Simulation summary

Within optB88-vdW//rev-vdW-DF2, Ru(acac)2(CO)2 adsorbed on Ru(10-15) precovered with 10.6 B per nm² (1.69 nm² cell, acac: acetylacetonate) (remark: the same calculation in rev-vdW-DF2 missed its lab check on clean surfaces; the surface itself rearranges; an adsorbed state may be short-lived; the search may have missed a lower arrangement of the layer; the clean surface was searched harder than the layer; it binds differently on the clean surface) is found to have a change in adsorbate binding energy from the clean surface (positive = weakened, negative = strengthened) of 0.67 eV.
SiH3SiH2 adsorbed on Mo(321) with an I precoverage of 6.3 nm⁻² (1.11 nm² of surface per periodic cell) was studied in rev-vdW-DF2 (remark: this method missed its lab check on clean surfaces; the layer rearranges into a higher form than its reference, and a lower one may exist; an adsorbate has partly split; an adsorbed state may be short-lived), where its change in adsorbate binding energy from the clean surface (positive = weakened, negative = strengthened) equals 1.60 eV.